crystal & system & functional & remark & result \\
\hline
bare amorphous HfO2 & (1-ethyl-1,4-cyclohexadiene)(ethylbenzene)ruthenium adsorbed, 1.19 nm² cell & transition-state theory on HSE06-D3(BJ)//r2SCAN+rVV10 & not checked against measurements; one patch of a glass that a learned potential made & Arrhenius activation energy of molecular desorption at 250 °C 1.86 eV; lg(k_des/s⁻¹), molecular desorption, T = 150 °C -3.7; lg(k_des/s⁻¹), molecular desorption, T = 250 °C 0.6; lg(k_des/s⁻¹), molecular desorption, T = 350 °C 3.5; lg(k_des/s⁻¹), molecular desorption, T = 450 °C 5.5 \\
pristine (100) surface of TiN & reaction [C6H6N]* + Si2Cl6 → Cl* + [C6H6N]Si(SiCl3)Cl2 at a full inhibitor layer of aniline (bound by aniline → C6H6N* + ½ H2; 4.5 per nm²), 1.78 nm² periodic slab model & rev-vdW-DF2//r2SCAN+rVV10 & not checked against measurements; its electronic state is in doubt; other bonds change too & reaction energy from the separated reactants to the adsorbed products -0.56 eV \\